Simulation summary

[SevenNet-l3i5 (machine-learned potential)] barium gold aluminum silicide Ba₂Au₂Al₆Si₃ in I4mm, Cd_Al defect (next to 1 Al and 4 Au), 1/12 substitution: substitution energy = 0.5 eV
[r2SCAN+rVV10] 1T-HfTe2 in P-3m1, Pd substituting for Hf, 1 in 9: substitution energy = 2.7 eV
[DFT (PBEsol)] In₆P₄AsSb in P3m1, Si_As defect, 1/4 substitution (remark: doubtful): substitution energy = 1.0 eV
[HSE06 hybrid DFT] MgB4 in Pnma, Ta substituting for Mg, 1 in 8: substitution energy = 2.6 eV
[DFT-LDA] scandium aluminum nitride ScAlN₂ in P3m1, Sn_Al defect (site 1 of 2), 1/8 substitution (remark: doubtful: it includes the strain energy of another functional's geometry): substitution energy = 4.6 eV
[r2SCAN meta-GGA] Ti-Nb-Mo compound TiNb₂Mo₅ in I4/mmm, Hf_Ti defect, 1/4 substitution: substitution energy = 0.3 eV
[SOGGA11] In₅Al₂As₄Sb₃ in Cm, Zn_Al defect (next to 3 As and 1 Sb), 1/6 substitution (remark: doubtful: it includes the strain energy of another functional's geometry): substitution energy = 0.6 eV
[r2SCAN meta-GGA] stannite-type copper zinc tin selenide, Au_Cu defect, 1/8 substitution: substitution energy = 0.8 eV
[N12] strontium palladium fluoride SrPdF₄ in I4/mcm, Pb_Sr defect, 1/4 substitution (remark: doubtful: it includes the strain energy of another functional's geometry): substitution energy = 4.6 eV
[DFT (PBEsol)] W-Al compound WAl₅ in P6₃22, As_Al defect (site 2 of 3), 1/40 substitution (remark: doubtful): substitution energy = 0.7 eV
[rVV10] MoVSe₂Te₂ in P3m1, Sc_V defect, 1/4 substitution: substitution energy = -1.0 eV
[DFT (PBEsol)] W-Al compound WAl₁₂ in Im3̄, Zr_Al defect, 1/24 substitution: substitution energy = 0.0 eV